Simulation summary

## Ca<sub>2</sub>NiPtP<sub>2</sub> in Pmc2<sub>1</sub>, Na interstitial (Na<sub>i</sub>)
DFT-r2SCAN results
single-atom sodium binding energy in the host: -1.84 eV
voltage for inserting one sodium atom: -1.84 V
partial atomic volume of a single added Na atom: 11.6 Å3
M<sub>tot</sub>(host cell + one Na atom) − M<sub>tot</sub>(host cell): 0.00 μB

## HfNb<sub>5</sub>C<sub>4</sub> in C2/m, Na interstitial (Na<sub>i</sub>)
DFT-r2SCAN results
single-atom sodium binding energy in the host: -5.24 eV
voltage for inserting one sodium atom: -5.24 V
partial atomic volume of a single added Na atom: 12.6 Å3
M<sub>tot</sub>(host cell + one Na atom) − M<sub>tot</sub>(host cell): 0.00 μB

## α-SrAl<sub>2</sub>O<sub>4</sub>, Na interstitial (Na<sub>i</sub>)
DFT-r2SCAN results
remark: may include the filling of a band
single-atom sodium binding energy in the host: -1.84 eV
voltage for inserting one sodium atom: -1.84 V

## Sr3Y(BO3)3 in R-3, interstitial Na
DFT-r2SCAN results
single-atom sodium binding energy in the host: -2.59 eV
voltage for inserting one sodium atom: -2.59 V
partial atomic volume of a single added Na atom: 11.2 Å3
M<sub>tot</sub>(host cell + one Na atom) − M<sub>tot</sub>(host cell): 1 μB

## ordered MgTe<sub>0.75</sub>S<sub>0.25</sub> in Pmm2, Na interstitial (Na<sub>i</sub>)
r2SCAN+rVV10 results
remark: may include the filling of a band
single-atom sodium binding energy in the host: -0.85 eV
voltage for inserting one sodium atom: -0.85 V